DFT results

Within ωB97M-V/SMD//B3LYP-D4, the second transition state of OH⁻-induced Ge-Ge bond cleavage in the Ge cluster model Ge(GeH$_{3}$)(OH)$_{2}$-GeH$_{3}$ in aqueous solution (2 further explicit waters, etchant at 1 mol/L, associative path; at this point: Ge-Ge breaks) is found to have a Ge–Ge(leaving group) Wiberg bond index of 0.17, an IAO atomic charge at the Ge centre of 1.29 e and an IAO atomic charge on the departing Ge atom of -0.38 e. the transition state in the aqueous oxidation of the Ge-Ge bond of GeH(GeH3)2-GeH3 (a cluster model of germanium) by peracetic acid with HF (3 further explicit waters, etchant at 1 mol/L, its parts already together, one-step oxidation; at this point: 2 Ge-O bonds form, Ge-Ge breaks, O-O breaks and H transfer) was studied in ωB97M-V/SMD//B3LYP-D4 (remark: probably too high, as this functional overestimates saddles with a long O-O bond), where its Ge–Ge(leaving group) Wiberg bond index equals 0.75, its IAO atomic charge at the Ge centre equals 0.10 e, its IAO atomic charge on the departing Ge atom equals 0.36 e and its forming-bond Ge–O Wiberg index equals 0.21. the first intermediate in the aqueous cleavage of the Ge-Ge bond of Ge(GeH3)(OH)2-GeH3 (a cluster model of germanium) by OH⁻ (no further explicit waters, etchant at 1 mol/L, associative path; at this point: adduct) was studied in ωB97M-V/SMD//B3LYP-D4, where its Ge–Ge(leaving group) Wiberg bond index equals 0.90, its IAO atomic charge at the Ge centre equals 0.97 e and its IAO atomic charge on the departing Ge atom equals 0.19 e. Within ωB97M-V/SMD//B3LYP-D4, the first transition state in the aqueous cleavage of the Ge-Ge bond of Ge(OH)2F-GeH3 (a cluster model of germanium) by HF (3 further explicit waters, etchant at 1 mol/L, associative path; at this point: Ge-F forms and 2 H transfers) is found to have a Ge–Ge(leaving group) Wiberg bond index of 0.92, an IAO atomic charge at the Ge centre of 1.37 e, an IAO atomic charge on the departing Ge atom of 0.30 e and a forming-bond Ge–F Wiberg index of 0.24.